DFT results

| Crystal | Symmetry | Case | Method | Remark | Result |
|---|---|---|---|---|---|
| β-Si3N4(0001) with 6.0 NH2 and 6.0 NH per nm² | - | reaction N-H* + AlCl3 → N-AlCl2* + HCl (first ligand exchange), 1.50 nm² cell | transition-state theory on RPBE//r2SCAN+rVV10 | r2SCAN+rVV10 missed its lab check on barriers; the products lie above the transition state; the saddle may be that of another motion | log10 of the rate constant of crossing the barrier in s⁻¹ (from the adsorbed state, 100 °C) -5.7; log10 of the rate constant of crossing the barrier in s⁻¹ (from the adsorbed state, 200 °C) -1.7; log10 of the rate constant of crossing the barrier in s⁻¹ (from the adsorbed state, 300 °C) 0.9; log10 of the rate constant of crossing the barrier in s⁻¹ (from the adsorbed state, 400 °C) 2.7 |
| SiH3F adsorbed on Mo(111) | - | - | optB88-vdW//rev-vdW-DF2 | the same calculation in rev-vdW-DF2 missed its lab check on binding energies; some starts fell apart, so it may be short-lived | harmonic free energy of adsorption at 10 Pa (200 °C) -0.28 eV; harmonic free energy of adsorption at 10 Pa (300 °C) -0.03 eV; harmonic free energy of adsorption at 10 Pa (400 °C) 0.21 eV |
| clean (010) face of orthorhombic NiSi (Pnma, shortest axis b) | - | Al atom (bonded to 2 C and Cl, and to 2 Ni of the surface) of intact adsorbed AlMe2Cl, areal coverage of 0.89 per square nanometer | RPBE ΔSCF on r2SCAN+rVV10 geometries | not checked against measurements; the thin slab distorts; the surface is metastable, as it has a lower form; at best metastable, as a reacted form is lower | core-level Al 2p3/2 binding-energy shift (relative to Al bonded to 2 C and Cl in gaseous AlMe2Cl, after adding the adsorbate-free surface's work function) -2.59 eV |
| Be-doped polar orthorhombic HfO$_2$ (Pca2₁) with Be on 3.12% of cation sites and charge-compensating vacancies on 1.56% of O sites | - | (111) film with ε$_{xx}$ = ε$_{yy}$ = +2% in the film plane, one quasirandom Hf$_{31}$BeO$_{63}$ supercell, monodomain, index 1 for the long axis, index 3 for the polarization direction relative to fluorite | r2SCAN+rVV10 | not checked against measurements | elastic constant C44 85 GPa; elastic constant C55 59 GPa; elastic constant C66 103 GPa |
| (0001) I2 stacking fault in random hcp Ru$_{0.917}$Ta$_{0.083}$ | - | solute atoms not allowed to segregate | RPBE on r2SCAN geometries | the same calculation in r2SCAN missed its lab check | fault energy 457 mJ/m² |
| saddle point of the gas-phase C$_6$H$_5$NH$_2$ + c-(OSiH$_2$OSiH$_2$) → C$_6$H$_5$NHSiH$_2$OSiH$_2$OH reaction | - | singlet path; second reactant: a molecular model of a siloxane ring of two Si; surface modeled: silica | ωB97X-D3(BJ) | - | H-N distance (breaking bond) 1.06 Å; H-N Mayer bond order (breaking bond) 0.82; Si-O distance (breaking bond) 2.31 Å; Si-O Mayer bond order (breaking bond) 0.32; H-O distance (forming bond) 1.66 Å; H-O Mayer bond order (forming bond) 0.16 |
| BaIrIn$_4$ | Pmma | r2SCAN-relaxed structure, b < c < a | r2SCAN with spin–orbit coupling | - | mean Fermi velocity 6.01 ×10⁵ m/s |
| CHC(CH)O* → CHCO* + CH* on Ru(10-15) | - | - | optB88-vdW//rev-vdW-DF2 | not checked against measurements | reaction energy (each species adsorbed separately) -0.44 eV |
| amorphous ternary oxide containing indium and gallium in a mole ratio of 1 to 1 | - | O atom (bonded to 2 In and 1 Ga; 2.48 Å from the defect) at interstitial H (charge -1; as H on metal; nearest metals Ga at 1.7 Å, In at 2.0 Å, In at 2.7 Å, Ga at 3.0 Å and In at 3.6 Å) | LAK on r2SCAN geometries | such values missed their lab check; a learned potential made the glass; usually not the lowest form at this charge | quadrupole coupling C_Q of ¹⁷O -2.82 MHz |
| rutile-phase TiO$_2$ with 1 substitutional Zr on the Ti sublattice per 8-formula-unit supercell | - | film of Cm symmetry, (110) orientation, epitaxially clamped to MoO$_2$, axes of the rutile aristotype, a ≤ b convention | LDA | not checked against measurements; for one orientation of the dopants; the cell is polar, so this may be a frozen ferroelectric's response; undoped rutile TiO2 comes out much too soft; includes local shifts around the defects | ionic polarization from formal charges 4.7 μC/cm² |
| α-quartz SiO2 | P3221 | P on O's site, net spin 1 μB at charge +2 and 2 μB at charge +1, in a metastable form at charge +1 | DD-r2SCAN | it has rearranged away from the named sites | mass-weighted displacement ΔQ between the charge states (+2/+1) 9.29 amu^½ Å; largest displacement of an atom between the charge states (+2/+1) 0.76 Å |
| the gas-phase dissociative ionization e⁻ + Ru(MeCp) → Ru + MeCp⁺ + 2 e⁻ | - | - | ωB97M-V//ωB97X-D3(BJ) | not checked against measurements; an atom's spin-orbit lowering may be too small; a ground state's spin is unsure | thermochemical threshold energy at 0 K 11.26 eV |